First-principles data

- initially bare wurtzite ZnO(10-10), after adsorbing 11.9 H per nm², 1.34 nm² cell: r²SCAN+rVV10 (remark: from a provisional projection) mean ICOHP of the intact back bonds to Zn before the modification (surface O bonded to 1 H of the added atoms) -2.56 eV, mean ICOHP of the intact back bonds to Zn after the modification (surface O bonded to 1 H of the added atoms) -1.61 eV
- H-terminated Si0.5Ge0.5(100)-(2×1) surface with one H per dimer atom, etch step (*Ge)2SiF2 + HF(g) → (*Ge)SiF3 + *GeH (HF breaking the Si-Ge back bond; once the site has reacted with 1 HF), initial Si site coordination: 2 F at 1.60/1.60 Å + 2 Ge at 2.37/2.37 Å, A_cell = 1.22 nm²: HSE06-D3(BJ)//r²SCAN+rVV10 (remark: r2SCAN+rVV10 missed its lab check on barriers; a lower path may exist; one random arrangement of the alloy) activation barrier (from the adsorbed state) 1.57 eV, transition-state energy (relative to the separated reactants) 1.33 eV, reverse barrier 2.27 eV
- amorphous indium gallium zinc oxide with an atomic ratio of In:Ga:Zn = 1:4:1, O atom (bonded to 3 Ga; 2.88 Å from the defect) at an O vacancy holding two H (charge +2; as one H on metal and a hydroxyl; the missing O was bonded to 1 In and 2 Ga; nearest metals Ga at 1.6 Å, Ga at 2.0 Å, In at 2.6 Å, Ga at 3.2 Å and Ga at 3.3 Å): LAK on r²SCAN geometries (remark: such values missed their lab check; a learned potential made the glass) quadrupole coupling C_Q of ¹⁷O 4.39 MHz
- the transition state of the gas-phase ligand exchange WF6 + SiCl4 → WClF5 + SiCl3F, singlet path: ωB97X-D3(BJ) magnitude of the imaginary frequency 76 cm-1, total Hirshfeld charge on the first reactant's atoms 0.02 e
- first transition state in the aqueous cleavage of the Si-O bond of Si(CH(CH3)2)(OH)2-OSiH3 (a cluster model of a low-k film or a silane's monolayer) by water, 3 further explicit waters, in pure water, associative path; at this point: Si-O forms and 2 H transfers: B3LYP-D4/C-PCM Si-O distance (bond to the leaving group) 1.766 Å, magnitude of the imaginary frequency 738 cm-1, Si-O distance (forming bond) 1.850 Å, angle between the forming bond and the bond to the leaving group 171 degrees
- bare Au(111) surface, ordered monolayer of the phosphonic acid C10H6F17O3P (R-PO(OH)2 → RPO3H* + ½ H2, R = 1H,1H,2H,2H-perfluorodecyl), packing density 3.43 molecules/nm², 1 per supercell: rev-vdW-DF2 (remark: this kind of calculation missed its lab check; such tilts were far too large; without the herringbone reconstruction) tilt of the tails from the surface normal 36 degrees
- gas-phase reaction e + Sr(OH)2 → OH⁺ + Sr(OH) + 2e: PBE0-D3(BJ)//ωB97X-D3(BJ) (remark: not checked against measurements) thermochemical threshold energy at 0 K 17.21 eV
- P63mc ZnO containing 1.2×10²¹ cm⁻³ of Ge_Zn substitutional defects (2.78% of Zn sites), periodic dopants in charge state q = 0, undoped lattice parameters from r2SCAN, w/o SOC: HSE06 on r²SCAN geometries (remark: this method missed its lab check) optical effective mass along c (undoped host with as many electrons in rigid bands) 0.520 m_e, optical effective mass perpendicular to c (undoped host with as many electrons in rigid bands) 0.540 m_e
- tBuOH adsorbed on α-cristobalite SiO2(101) with 4.9 single silanols per nm², molecular adsorption, coverage 0.61 nm⁻²: r²SCAN+rVV10 (remark: this method missed its lab check) adsorption energy (negative if bound) -0.97 eV
- bare Ru(0001), ordered monolayer of the thiol C11H24S (R-SH → RS* + ½ H2, R = undecyl), 5.29 molecules per nm², 1 per cell: BEEF-vdW on rev-vdW-DF2 geometries (remark: not checked against measurements) reaction energy per molecule (from the uncoated surface and the gas, negative if favourable) -2.53 eV, work function of the uncoated surface 5.23 eV
- the aqueous cleavage of the Si-H bond of Si(GeH3)2(SiH3)-H (a cluster model of SiGe) by HF, 3 further explicit waters, etchant at 1 mol/L, associative path: PBE0-D3(BJ)/SMD//B3LYP-D4 (remark: this method missed its lab check; the change with temperature is unreliable) log10 of the Eyring rate per bond in s⁻¹ (80 °C, 1 mol/L of etchant) -0.9
- atomic O adsorbate on a bare amorphous InGaZnO4 slab, 0.86/nm² coverage: RPBE-D3//r²SCAN+rVV10 (remark: not checked against measurements; one small patch, and a learned potential made the glass; a bond of the surface opens) adsorption energy (negative if bound) -2.51 eV, adsorption energy (against half a free O2 molecule) 0.38 eV
- vacancy-compensated Ga-doped Zn0.67Mg0.33O in the layered hexagonal phase, kept flat, with 12.5% Ga and 6.25% vacancies per cation site, no applied stress, one SQS realization with cell contents Zn23Mg16Ga6O48: r²SCAN+rVV10 volume per cation site 21.92 Å³, c/a ratio 1.254
- the reaction CH3CH(CH3)O* → CH3C(CH3)O* + H* on Al-terminated γ-TiAl(110): optB88-vdW//rev-vdW-DF2 (remark: the same calculation in rev-vdW-DF2 missed its lab check) activation barrier from the adsorbed reactant 1.63 eV
- amorphous In-Ga-Zn oxide (In:Ga:Zn = 3:2:1), In atom (neighbours O at 2.04, 2.08, 2.11 and 2.13 Å; nearest metal Ga at 3.24 Å; 5.83 Å from the defect) at an O vacancy (charge +1; the missing O was bonded to 1 In, 1 Ga and 1 Zn; nearest metals In at 2.2 Å, Ga at 2.5 Å, Zn at 2.6 Å, Zn at 2.7 Å and In at 3.4 Å): HSE06 on r²SCAN geometries (remark: not checked against measurements; a learned potential made the glass; it may ionize in a larger cell; this method's Ga and In couplings were 30 to 70% too small in two measured radicals; the isotropic part lacks core polarization; this form is never the stable one in HSE06) isotropic ¹¹⁵In hyperfine coupling 178 MHz, principal ¹¹⁵In hyperfine value (smallest in size) 177 MHz, principal ¹¹⁵In hyperfine value (middle in size) 178 MHz, principal ¹¹⁵In hyperfine value (largest in size) 180 MHz
- bare W(110), reaction [C2H3O2]* + HfCp(OMe)3 → OMe* + [C2H3O2]Hf(C5H5)(OMe)2* (HfCp(OMe)3 = (cyclopentadienyl)trimethoxohafnium) at a full inhibitor layer of acetic acid (bound by AcOH → C2H3O2* + ½ H2; 7.4 per nm²), less one molecule per cell,, 1.48 nm² cell: rev-vdW-DF2//r²SCAN+rVV10 (remark: not checked against measurements; from a constrained structure, not a true saddle) transition-state energy (relative to the separated reactants) 4.80 eV, activation barrier (from the adsorbed state) 4.99 eV